reaction CH3C(CH2)CH3* → CH3C(CH2)CH2* + H* on Al-terminated RuAl(100) precovered with 1.9 tmm per nm², 1.07 nm² cell, tmm: trimethylenemethane; optB88-vdW//rev-vdW-DF2 (remark: the same calculation in rev-vdW-DF2 missed its lab check on clean surfaces' barriers); transition-state energy relative to the adsorbed reactant: 1.00 eV; Ea of the reverse step, with the products adsorbed apart as the reference: 1.36 eV; transition-state destabilization relative to the clean surface, both energies referenced to the gas (positive = less stable): -0.01 eV
NH₃* dissociation to NH₂* + H* at the (111) surface of nickel; r²SCAN+rVV10//rev-vdW-DF2 (remark: the same calculation in rev-vdW-DF2 missed its lab check); transition-state energy relative to the adsorbed reactant: 1.28 eV; apparent activation energy relative to the gas-phase reactant: 0.23 eV
reaction Mo((CH3)3CN)2(N(CH3)2)2* → Mo((CH3)3CN)2(CH3NCH2)(N(CH3)2)* + H* on Mo(110) precovered with 1.1 (CH3)3CN per nm², A = 1.75 nm²; r²SCAN+rVV10//rev-vdW-DF2 (remark: the same calculation in rev-vdW-DF2 missed its lab check on clean surfaces' barriers; an adsorbed state may be short-lived); transition-state energy relative to the adsorbed reactant: 0.42 eV
fragmentation of adsorbed SiCl₂SiCl₃ into SiCl₃ and SiCl₂ adspecies on Si-terminated CoSi₂(111); RPBE//rev-vdW-DF2; transition-state energy relative to the adsorbed reactant: 0.63 eV
SiCl(a) → Cl(a) + Si(a) dissociation step on the Ir(111) facet; rev-vdW-DF2 (remark: this method missed its lab check); transition-state energy relative to the adsorbed reactant: 0.93 eV
decomposition SiCl₃I* → SiCl₂I* + Cl* over Si-terminated PtSi(011), indexed with b < a < c; rev-vdW-DF2 (remark: this method missed its lab check; further bonds break past the saddle); transition-state energy relative to the adsorbed reactant: 0.38 eV; apparent activation energy relative to the gas-phase reactant: -0.10 eV
fragmentation of adsorbed SiH₂OH into SiH₂ and OH adspecies on Si-terminated Mo₃Si(110); RPBE//rev-vdW-DF2; transition-state energy relative to the adsorbed reactant: 0.31 eV
Ni(CO)₄* dissociation to Ni(CO)₃* and CO* on Al–Ni-terminated NiAl(110) with an adlayer of 12.8 Al atoms nm⁻², A = 0.94 nm²; r²SCAN+rVV10//rev-vdW-DF2 (remark: the same calculation in rev-vdW-DF2 missed its lab check on clean surfaces' barriers; the surface itself rearranges; an adsorbed state may be short-lived; the saddle has no imaginary mode on a rigid slab); transition-state energy relative to the adsorbed reactant: 0.61 eV